Simulation summary

compound	case	method	remark	result
gaseous B(OH)2	name: dihydroxoboron	binary-encounter-Bethe (BEB) theory on Hartree-Fock orbitals with an ωB97M-V threshold	this method missed its lab check	total electron-impact ionization cross section at the peak 5.18 Å²
gaseous Si(OMe)3(OiPr)	name: isopropoxytrimethoxysilane	binary-encounter-Bethe (BEB) theory on G0W0 levels//ωB97X-D3(BJ)	this method missed its lab check	total electron-impact ionization cross section at the peak 27.2 Å²
gaseous SeEt2	name: diethylselenium	binary-encounter-Bethe (BEB) theory on Hartree-Fock orbitals with an ωB97M-V threshold	this method missed its lab check	total electron-impact ionization cross section at the peak 15.5 Å²
gaseous Sn(SMe)4	name: tetrakis(methanethiolato)tin	binary-encounter-Bethe (BEB) theory on Hartree-Fock orbitals with an ωB97M-V threshold	this method missed its lab check	total electron-impact ionization cross section at the peak 30.6 Å²
gaseous InCl2(NC4H8)	name: dichloro(pyrrolidino)indium	binary-encounter-Bethe (BEB) theory on Hartree-Fock orbitals with an ωB97M-V threshold	this method missed its lab check	total electron-impact ionization cross section at the peak 21.2 Å²
gaseous Si(CF3)Cl3	name: trichloro(trifluoromethyl)silane	binary-encounter-Bethe (BEB) theory on G0W0 levels//ωB97X-D3(BJ)	this method missed its lab check	total electron-impact ionization cross section at the peak 16.4 Å²
gaseous BiI2	name: bismuth diiodide	binary-encounter-Bethe (BEB) theory on G0W0 levels//ωB97X-D3(BJ)	this method missed its lab check	total electron-impact ionization cross section at the peak 17.0 Å²
gaseous Zr(NCO)(NMe2)3	name: tris(dimethylamido)(isocyanato)zirconium	binary-encounter-Bethe (BEB) theory on Hartree-Fock orbitals with an ωB97M-V threshold	not checked against measurements	total electron-impact ionization cross section at the peak 31.5 Å²; electron kinetic energy at the ionisation cross-section peak (E_peak) 78 eV
gaseous Ir(C2H4)2	name: bis(ethylene)iridium	binary-encounter-Bethe (BEB) theory on G0W0 levels//ωB97X-D3(BJ)	not checked against measurements	total electron-impact ionization cross section at the peak 20.2 Å²; electron kinetic energy at the ionisation cross-section peak (E_peak) 68 eV
gaseous BMe2(CH2Ph)	name: (benzyl)dimethylborane	binary-encounter-Bethe (BEB) theory on Hartree-Fock orbitals with an ωB97M-V threshold	this method missed its lab check	total electron-impact ionization cross section at the peak 22.8 Å²
gaseous SiH	name: silylidyne radical	binary-encounter-Bethe (BEB) theory on G0W0 levels//ωB97X-D3(BJ)	this method missed its lab check	total electron-impact ionization cross section at the peak 4.90 Å²
gaseous AlMe2(OSiMe3)	name: dimethyl(trimethylsiloxo)aluminium	binary-encounter-Bethe (BEB) theory on G0W0 levels//ωB97X-D3(BJ)	this method missed its lab check	total electron-impact ionization cross section at the peak 24.2 Å²
gaseous ZrH(vinyl)3	name: hydridotrivinylzirconium	binary-encounter-Bethe (BEB) theory on Hartree-Fock orbitals with an ωB97M-V threshold	not checked against measurements	total electron-impact ionization cross section at the peak 19.6 Å²; electron kinetic energy at the ionisation cross-section peak (E_peak) 70 eV
gaseous BaBr	name: barium monobromide	binary-encounter-Bethe (BEB) theory on G0W0 levels//ωB97X-D3(BJ)	this method missed its lab check; too low, as an outer core shell is left out	total electron-impact ionization cross section at the peak 11.6 Å²
gaseous SeH(NH2)	name: amidohydridoselenium	binary-encounter-Bethe (BEB) theory on G0W0 levels//ωB97X-D3(BJ)	this method missed its lab check	total electron-impact ionization cross section at the peak 7.66 Å²
gaseous InH2I	name: dihydridoiodoindium	binary-encounter-Bethe (BEB) theory on Hartree-Fock orbitals with an ωB97M-V threshold	this method missed its lab check	total electron-impact ionization cross section at the peak 10.2 Å²
gaseous AsCl2	name: arsenic dichloride	binary-encounter-Bethe (BEB) theory on Hartree-Fock orbitals with an ωB97M-V threshold	this method missed its lab check	total electron-impact ionization cross section at the peak 9.83 Å²
gaseous FeCp(OH)	name: (cyclopentadienyl)(hydroxo)iron	binary-encounter-Bethe (BEB) theory on G0W0 levels//ωB97X-D3(BJ)	not checked against measurements	total electron-impact ionization cross section at the peak 17.5 Å²; electron kinetic energy at the ionisation cross-section peak (E_peak) 82 eV
gaseous BMe2(NEtMe)	name: (ethylmethylamino)dimethylborane	binary-encounter-Bethe (BEB) theory on Hartree-Fock orbitals with an ωB97M-V threshold	this method missed its lab check	total electron-impact ionization cross section at the peak 17.9 Å²
gaseous SbI3	name: antimony triiodide	binary-encounter-Bethe (BEB) theory on G0W0 levels//ωB97X-D3(BJ)	this method missed its lab check	total electron-impact ionization cross section at the peak 21.8 Å²
gaseous SnMe3(OAc)	name: (acetato)trimethyltin	binary-encounter-Bethe (BEB) theory on G0W0 levels//ωB97X-D3(BJ)	this method missed its lab check	total electron-impact ionization cross section at the peak 21.6 Å²
gaseous IrCp(CO)(NH3)	name: ammine(carbonyl)(cyclopentadienyl)iridium	binary-encounter-Bethe (BEB) theory on G0W0 levels//ωB97X-D3(BJ)	not checked against measurements	total electron-impact ionization cross section at the peak 28.1 Å²; electron kinetic energy at the ionisation cross-section peak (E_peak) 71 eV
gaseous Ta(OMe)4	name: tetramethoxotantalum	binary-encounter-Bethe (BEB) theory on G0W0 levels//ωB97X-D3(BJ)	not checked against measurements	total electron-impact ionization cross section at the peak 25.2 Å²; electron kinetic energy at the ionisation cross-section peak (E_peak) 80 eV